Calculated properties

Crystal & System & Functional & Remark & Result \\
\hline
non-crystalline In-Zn oxide of metal composition In:Zn = 1:5 & Zn atom (bonded to 4 O; 3.69 Å from the defect) at interstitial H (charge -1; as H on metal; nearest metals Zn at 1.7 Å, Zn at 1.7 Å, Zn at 2.9 Å, Zn at 3.1 Å and Zn at 3.2 Å) & r²SCAN & such values missed their lab check; a learned potential made the glass; usually not the lowest form at this charge; the sign means little, as η is near 1 & quadrupole coupling C_Q of ⁶⁷Zn 16.1 MHz; field-gradient asymmetry η 0.98 \\
non-crystalline Ga-Zn oxide of metal composition Ga:Zn = 1:5 & Zn atom (bonded to 5 O at 1.99 to 2.25 Å), quenched, defect-free, sample ID 3 & r2SCAN with semicore states & such values missed their lab check; a learned potential made the glass & quadrupole coupling C_Q of ⁶⁷Zn 25.5 MHz \\
amorphous In-Ga-Zn oxide (In:Ga:Zn = 2:1:3) & Zn atom (bonded to 3 O at 1.89 to 1.93 Å), defect-free, quenched sample 7 & r2SCAN with semicore states & such values missed their lab check; a learned potential made the glass & quadrupole coupling C_Q of ⁶⁷Zn 53.5 MHz \\
non-crystalline Ga-Zn oxide of metal composition Ga:Zn = 1:2 & Zn atom (neighbours O at 1.97, 2.02, 2.03 and 2.10 Å; nearest metal Ga at 2.86 Å; 3.79 Å from the defect) at an O vacancy (charge +2; the missing O was bonded to 1 Ga and 3 Zn; nearest metals Ga at 2.1 Å, Zn at 2.4 Å, Zn at 2.4 Å, Zn at 2.6 Å and Zn at 3.3 Å) & r²SCAN & such values missed their lab check; a learned potential made the glass; includes a lasting rearrangement of the glass & quadrupole coupling C_Q of ⁶⁷Zn 18.0 MHz; field-gradient asymmetry η 0.64 \\